Simulation summary

O6 Sr2 Ti1 Zr1 (I4/m), (100) face, O termination above O and Sr$_{2}$ZrTiO$_{2}$ / r2SCAN / E$_{surf}$ 1.21 J m-2
Na3 Se4 Si1 (P2$_{1}$/c), Sb$_\text{Se}$, at (0.48, 0.15, 0.22), Wyckoff 4e, for the growth condition that minimizes the defect's E$_{f}$ / r²SCAN+rVV10 with HSE06 band edges / defect formation energy at mid-gap 2.14 eV
Sc0.125Y0.875AlO3 (Pnma), random alloy / r2SCAN / mixing enthalpy ΔH$_{mix}$ 7.9 meV/atom / enthalpic interaction parameter 0.359 eV per shared site / ρ 5.22 g/cm3 / relative volume of mixing ΔV$_{mix}$/V$_{Vegard}$ 0.2 %
dolerophanite (Cu$_{2}$O(SO$_{4}$)), (001) face, O termination above S / r2SCAN / sphere-integrated magnetisation of the outermost copper atoms 0.61 Bohr magnetons